half-Heusler TiPtGe by Boltzmann equation in r²SCAN -> off-diagonal share of the lattice thermal conductivity at room temperature from r2SCAN Boltzmann transport 0.87 %, max/min LTC anisotropy at room temperature (DFT-r2SCAN + BTE) 1.00, smallest principal value of the lattice thermal conductivity tensor at room temperature from the Boltzmann transport equation with r²SCAN 27.06 W/mK, mean relative spectral width of the phonon modes at room temperature from Boltzmann transport theory at the r²SCAN level 0.40 %, average lattice thermal conductivity at room temperature from the Boltzmann transport equation with r2SCAN 27.06 W/mK
ordered CuGaTe1.5S0.5 (space group C2) by Boltzmann equation in r²SCAN+rVV10 -> off-diagonal share of the lattice thermal conductivity at room temperature from r2SCAN Boltzmann transport 0.76 %, max/min LTC anisotropy at room temperature (DFT-r2SCAN + BTE) 1.07, smallest principal value of the lattice thermal conductivity tensor at room temperature from the Boltzmann transport equation with r²SCAN 7.83 W/mK, mean relative spectral width of the phonon modes at room temperature from Boltzmann transport theory at the r²SCAN level 1.29 %, average lattice thermal conductivity at room temperature from the Boltzmann transport equation with r2SCAN 8.10 W/mK
YTa3N6 (space group P2_1/m) by Boltzmann equation in r²SCAN -> off-diagonal share of the lattice thermal conductivity at room temperature from r2SCAN Boltzmann transport 28.20 %, max/min LTC anisotropy at room temperature (DFT-r2SCAN + BTE) 3.11, smallest principal value of the lattice thermal conductivity tensor at room temperature from the Boltzmann transport equation with r²SCAN 1.54 W/mK, mean relative spectral width of the phonon modes at room temperature from Boltzmann transport theory at the r²SCAN level 5.37 %, κl,avg at room temperature (r²SCAN) 2.71 W/mK
RhTe6Br3 (space group R-3c) by Boltzmann equation in r²SCAN+rVV10 -> off-diagonal share of the lattice thermal conductivity at room temperature from r2SCAN Boltzmann transport 10.00 %, max/min LTC anisotropy at room temperature (DFT-r2SCAN + BTE) 4.23, smallest principal value of the lattice thermal conductivity tensor at room temperature from the Boltzmann transport equation with r²SCAN 0.47 W/mK, mean relative spectral width of the phonon modes at room temperature from Boltzmann transport theory at the r²SCAN level 2.20 %, average lattice thermal conductivity at room temperature from the Boltzmann transport equation with r2SCAN 0.98 W/mK
defect chalcopyrite cadmium aluminum selenide (space group I-4) by Boltzmann equation in r²SCAN -> off-diagonal share of the lattice thermal conductivity at room temperature from r2SCAN Boltzmann transport 1.00 %, max/min LTC anisotropy at room temperature (DFT-r2SCAN + BTE) 1.05, smallest principal value of the lattice thermal conductivity tensor at room temperature from the Boltzmann transport equation with r²SCAN 4.81 W/mK, mean relative spectral width of the phonon modes at room temperature from Boltzmann transport theory at the r²SCAN level 1.00 %, average lattice thermal conductivity at room temperature from the Boltzmann transport equation with r2SCAN 4.88 W/mK, mean phonon thermal conductivity κph at room temperature and 20 nm grain size calculated with the r2SCAN functional 1.26 W/mK
ZnCN2 (space group I-42d) by Boltzmann equation in r²SCAN+rVV10 -> off-diagonal share of the lattice thermal conductivity at room temperature from r2SCAN Boltzmann transport 8.75 %, max/min LTC anisotropy at room temperature (DFT-r2SCAN + BTE) 1.28, smallest principal value of the lattice thermal conductivity tensor at room temperature from the Boltzmann transport equation with r²SCAN 4.87 W/mK, mean relative spectral width of the phonon modes at room temperature from Boltzmann transport theory at the r²SCAN level 2.66 %, average lattice thermal conductivity at room temperature from the Boltzmann transport equation with r2SCAN 5.32 W/mK
KYSiS4 (space group P2_1) by Boltzmann equation in r²SCAN -> off-diagonal share of the lattice thermal conductivity at room temperature from r2SCAN Boltzmann transport 12.99 %, max/min LTC anisotropy at room temperature (DFT-r2SCAN + BTE) 2.83, minimum over directions of the r2SCAN lattice thermal conductivity (LTC) at room temperature 0.534 W/mK, mean relative spectral width of the phonon modes at room temperature from Boltzmann transport theory at the r²SCAN level 2.82 %, average lattice thermal conductivity at room temperature from the Boltzmann transport equation with r2SCAN 1.16 W/mK
Y2Te3 (yttrium(III) telluride) (space group Fddd) by Boltzmann equation in r²SCAN -> off-diagonal share of the lattice thermal conductivity at room temperature from r2SCAN Boltzmann transport 6.00 %, r2SCAN anisotropy ratio (max/min) of the lattice thermal conductivity κL at room temperature 1.1, minimum over directions of the r2SCAN lattice thermal conductivity (LTC) at room temperature 2.54 W/mK, mean phonon Γ/ω (r2SCAN, 300 K) 1.1 %, average lattice thermal conductivity at room temperature from the Boltzmann transport equation with r2SCAN 2.64 W/mK